When CaPtH3 in No. 221 is calculated with r2SCAN, the calculated band gap is 0.0 eV.
When CeMgAsN in No. 129 (temperature: 300) is calculated with Boltzmann equation in PET-OMat, on a structure that the potential relaxed and DFT didn't, the mean lattice thermal conductivity at 300 K by the Boltzmann equation in a learned potential is 7.49 W/(m K), the lattice thermal conductivity in its best direction at 300 K by the Boltzmann equation in a learned potential is 10.06 W/(m K), the lattice thermal conductivity in its worst direction at 300 K by the Boltzmann equation in a learned potential is 2.35 W/(m K), the ratio of the best direction's lattice thermal conductivity to the worst's at 300 K by the Boltzmann equation in a learned potential is 4.28, the mean lattice thermal conductivity with one isotope of each element at 300 K by the Boltzmann equation in a learned potential is 7.59 W/(m K) and the mean width of the phonons, as a share of their frequency, at 300 K by the Boltzmann equation in a learned potential is 1.9 %.
We ran r2SCAN+rVV10 on BiTaSe2 in No. 187 (wavelength: 633, thickness: 10) and found that its chroma C* is 13, its share of sunlight that a flat surface absorbs is 46 %, its share of daylight that a film 10 nm thick passes is 47 % and its width of the hyperbolic range of photon energy is 0.46 eV.
When K4CuO2I in No. 40 is calculated with r2SCAN, the energy of formation is -1.3 eV per atom.